Calculated properties

Cs3Au3Bi2 [R-3m] was studied in HSE06 with spin-orbit coupling, where its energy gap Eg from the HSE06 hybrid functional with spin–orbit interaction equals 1.42 eV, its VBM spin splitting (HSE06) equals 0.000 meV, its VBM k-linear spin-splitting strength (HSE06+SOC) equals 0.00 eV Å, its proportion of Rashba-type spin texture at the VB edge calculated with HSE06 equals 0.00 %, its spin splitting at the bottom of the conduction band with the HSE06 hybrid functional equals 0.000 meV and its linear spin-splitting coefficient at the conduction band minimum (HSE06) equals 0.00 eV Å.